Simulation summary

MoO2Cl2* → MoO2Cl* + Cl* on Mo(110) precovered with 10.7 O/nm² (1.12 nm² cell) was studied in r2SCAN+rVV10//rev-vdW-DF2 (remark: the same calculation in rev-vdW-DF2 missed its lab check on clean surfaces' barriers; the layer has a lower arrangement that the search missed; the saddle has no imaginary mode on a rigid slab; the layer rearranges into a higher form than its reference, and a lower one may exist; DFT didn't follow the whole path), where its energy of the transition state relative to the gas-phase reactant equals -3.17 eV and its energy of the transition state less that on the clean surface, both relative to the gas equals 1.87 eV.
Ti(CH3)2* → Ti(CH3)* + CH3* on Si/Ti-terminated Ti5Si3(0001) was studied in rev-vdW-DF2 (remark: this method puts whole depositions too far uphill; the program warned about an electronic state), where its reaction energy (each species adsorbed separately) equals -0.58 eV.
an O vacancy with added S near the interface of amorphous SiO2 on amorphous InGaZnO4 (1.3 Å into the amorphous InGaZnO4 from interface 1) was studied in HSE06 (remark: one site in one model; a lower structure may be missing; the passivant doesn't stay bonded at the defect; includes a wider rearrangement of the stack; an unsure charge correction; its depth differs with its charge; not checked against measurements), where its binding energy (positive if bound) relative to a free S atom (Fermi level at the VBM of amorphous InGaZnO4) equals 10.88 eV and its binding energy (positive if bound) relative to a free S atom (Fermi level at mid-gap of amorphous InGaZnO4) equals 5.63 eV.
A free-standing [100] nanowire (d = 1.58 nm) of Al3Ti (space group #139) (D022 structure, 48 atoms per repeat, as Al36Ti12, 300 K, current along the wire) was studied in r2SCAN (remark: not checked against measurements; magnetic here, unlike the bulk, perhaps spuriously; functionals differ widely on its moments), where its ballistic conductance (Fermi level shifted by -0.2 eV) equals 8.35 G₀, its ballistic conductance (Fermi level shifted by -0.1 eV) equals 8.85 G₀, its ballistic conductance (Fermi level shifted by +0.1 eV) equals 9.47 G₀ and its ballistic conductance (Fermi level shifted by +0.2 eV) equals 8.92 G₀.
A Ga atom (bonded to 4 O; 3.99 Å from the defect) at an O vacancy holding two H (charge 0; as two H on metals; the missing O was bonded to 4 Zn; nearest metals Zn at 2.0 Å, Zn at 2.1 Å, Zn at 2.4 Å, Zn at 2.8 Å and Zn at 2.9 Å) in amorphous oxide of Ga and Zn in the atomic ratio 1:5 was studied in r2SCAN (remark: such values missed their lab check; a learned potential made the glass; includes a lasting rearrangement of the glass), where its quadrupole coupling C_Q of ⁷¹Ga equals -11.3 MHz and its field-gradient asymmetry η equals 0.60.
Within r2SCAN+rVV10, the band of the bend of OH bonded to Ga and In (mixed with the Si-O stretch of O bonded to Ga and Si; one mode per cell) at the reacting site after the step O-H* + O-SiH3* → (O)2SiH2* + H2 (earlier: SiH3(NiPr2) binds at O-H and loses NiPr2 as HNiPr2) on amorphous InGaZnO4 surface model (OH coverage = 6.9 nm⁻²) (1.2 nm² cell) (remark: such values missed their lab check in r2SCAN+rVV10; one small patch, and a learned potential made the glass; the product may have lower forms) is found to have a harmonic wavenumber of 958 cm-1.
Within r2SCAN+rVV10, the etch step (*Si)2SiI2 + I(g) → (*Si)SiI3 + *Si• (I• breaking the Si-Si back bond; once the site has reacted with 1 HI) on mono-H-terminated Si(100)-(2×1) (one H bonded to each dimer atom) (1.18 nm² cell) (remark: a structure isn't fully relaxed; its electronic state is in doubt) is found to have a zero-point correction to the activation barrier (from the adsorbed state) of -0.01 eV.
Within PBEsol on HSE06 geometries, the complex formed by O-site S and a Si vacancy defect (S_O–Vac_Si) in alpha-quartz SiO2 (charge +1, spin 1/2, about C1 symmetry, nucleus: S with 2 O at 1.57 to 1.59 Å, part of the defect and with the most spin) (remark: this charge is never the stable one; the isotropic part lacks core polarization) is found to have an isotropic ³³S hyperfine coupling a of 76.9 MHz and an axial ³³S hyperfine coupling b (A∥ = a + 2b) of 63.6 MHz.
Within HSE06, Cu on Zn's site next to N on O's site in wurtzite ZnO (space group P63mc) (charge +3, spin 1/2, about Cs symmetry, nucleus: Cu with 2 O at 1.81 Å and 1 N at 1.88 Å, part of the defect, 1.88 Å from the atom with the most spin) (remark: not checked against measurements; may be spin-contaminated) is found to have a quadrupole coupling eQVzz/h of ⁶³Cu of -66.7 MHz and a field-gradient asymmetry η of 0.23.
An O atom (neighbours Ga at 2.10 Å (which has 5 O), In at 2.20 Å (5 O), In at 2.21 Å (5 O), In at 2.21 Å (6 O)) in amorphous oxide of In and Ga in the atomic ratio 3:1 (defect-free, quenched sample 8, 1 eV broadening, energy scale calibrated to ZnO's measured peak) was studied in LAK with a full core hole on r2SCAN geometries (remark: not checked against measurements; a learned potential made the glass), where its peak cross-section of the O K-edge absorption (1st of 2 peaks) equals 1.31 Mb and its peak cross-section of the O K-edge absorption (2nd of 2 peaks) equals 0.68 Mb.
Within HSE06 on r2SCAN geometries, a Ga atom (with a share of the trapped electrons; neighbours O at 1.84, 1.89 and 1.94 Å; nearest metal Ga at 2.47 Å; 4.33 Å from the defect) at interstitial H (charge -1; as a hydroxyl; nearest metals Zn at 2.4 Å, Zn at 2.5 Å, Ga at 2.6 Å, Zn at 2.7 Å and Ga at 2.9 Å) in amorphous oxide of Ga and Zn in the atomic ratio 1:1 (remark: such values missed their lab check; a learned potential made the glass; metals trap two of the electrons) is found to have a quadrupole coupling C_Q of ⁷¹Ga of 25.5 MHz and a field-gradient asymmetry η of 0.61.
the dissociation of adsorbed PH2 into adsorbed PH and H on the Co/Si-terminated CoSi2(110) surface was studied in harmonic transition-state theory on r2SCAN+rVV10//rev-vdW-DF2 (remark: the same calculation in rev-vdW-DF2 missed its lab check on barriers), where its log10 of the forward rate constant in s⁻¹ (200 °C) equals 9.5, its log10 of the forward rate constant in s⁻¹ (300 °C) equals 10.2, its log10 of the forward rate constant in s⁻¹ (400 °C) equals 10.7 and its log10 of the backward rate constant in s⁻¹ (300 °C, per site at unit coverages) equals 8.6.